DFT results

Within DFT-r2SCAN, chlorine solute at the Σ5 (310)[001] coincidence-site-lattice symmetric tilt boundary in bcc tungsten (one solute atom per 0.79 nm²) (remark: not checked against measurements) is found to have a free-surface segregation energy from a substitutional site in bulk W (negative if bound) (solute at its most stable site on either fracture surface) of -7.91 eV.